Calculated properties

At the DFT (PBEsol) level, TlTeS (P1) ((001) biaxial strain, ε = +1.5%) shows a volume of 29.2 A^3/atom.